Calculated properties

| crystal | symmetry | case | functional | remark | result |
|---|---|---|---|---|---|
| CoCuAl2 | Fm-3m | Li substituting for Cu, 1 in 8 | rev-vdW-DF2 | - | DOS within ~0.4 eV of EF 0.510 states/eV per atom |
| CrNi7 | P4/mmm | point defect V_Ni[0] (site 2 of 3), supercell size: 32 atoms | r2SCAN | - | DOS within ~0.4 eV of EF 1.282 states/eV per atom; spin polarisation near the Fermi level -18.91 %; total spin moment per cell 26.46 Bohr magnetons; maximum spin magnetic moment on a single atom 2.692 Bohr magnetons |
| AgCd2GaO4 | I-42m | - | PBEsol | doubtful: the average over energy may be far from the value at the Fermi level itself, and can even change the other way | DOS within ~0.4 eV of EF 0.266 states/eV per atom |
| Ni5In3Sn2 | Cmcm | - | r2SCAN | - | DOS within ~0.4 eV of EF 0.411 states/eV per atom |
| BaSrTa2Ir2 | P4mm | - | r2SCAN-L | - | DOS within ~0.4 eV of EF 0.825 states/eV per atom |
| V3Fe3Al2 | R3m | - | r2SCAN | - | DOS within ~0.4 eV of EF 0.287 states/eV per atom; spin polarisation near the Fermi level -32.12 %; maximum spin magnetic moment on a single atom 1.857 Bohr magnetons |
| VNi2Te3 | P21/m | - | SOGGA | - | DOS within ~0.4 eV of EF 0.651 states/eV per atom |
| Cr3GeC | Cmcm | neutral C-on-Ge antisite, 30-atom cell | r2SCAN+rVV10 | doubtful | DOS within ~0.4 eV of EF 0.676 states/eV per atom; spin polarisation near the Fermi level 21.12 %; total spin moment per cell 21.69 Bohr magnetons; maximum spin magnetic moment on a single atom 2.184 Bohr magnetons |
| UCu2As2 | P-3m1 | - | HSE06 | - | DOS within ~0.4 eV of EF 0.168 states/eV per atom; spin polarisation near the Fermi level 94.56 %; maximum spin magnetic moment on a single atom 1.895 Bohr magnetons |
| LiYbW2O8 | P2/c | neutral O vacancy (site 3 of 4), 48-atom cell | PBEsol | doubtful | DOS within ~0.4 eV of EF 1.593 states/eV per atom |
| Ga4NP2As | P3m1 | neutral Ga interstitial, 32-atom cell | r2SCAN+D3(BJ)-ATM | - | DOS within ~0.4 eV of EF 0.095 states/eV per atom |
| YbCuSb | P63/mmc | point defect V_Yb[0], supercell size: 24 atoms | HSE12s | doubtful | DOS within ~0.4 eV of EF 0.293 states/eV per atom |
| Nb5W3 | P4/mmm | point defect V_W[0] (site 1 of 2), supercell size: 32 atoms | r2SCAN+SOC | - | DOS within ~0.4 eV of EF 0.867 states/eV per atom |
| Mg2NbRh4In | P4/mmm | point defect V_Nb[0], supercell size: 32 atoms | SOGGA | - | DOS within ~0.4 eV of EF 0.344 states/eV per atom |
| MgZr3 | Pmmn | neutral Mg interstitial, 32-atom cell | r2SCAN | - | DOS within ~0.4 eV of EF 0.957 states/eV per atom |
| In4SSe2Te3 | Cm | point defect Br_Te (site 1 of 3), substitution level 1/9 | rVV10 | - | DOS within ~0.4 eV of EF 0.215 states/eV per atom |